DFT results

- CsRbPdSe2 (Imm2): PET-OMat-S+D3(BJ) (machine-learned potential) formation energy from the elements -0.90 eV per atom
- NaH3Si2O6 (Fdd2): r2SCAN formation energy from the elements -2.18 eV per atom